According to HSE06@PBE, BiNbC2 in R3m, no. 160 has a calculated bandgap of 0.9 eV.
According to rev-vdW-DF2, an isolated sheet of Zr2WTiSe8 in C2/m, no. 12 (2L) has a calculated bandgap of 0.0 eV.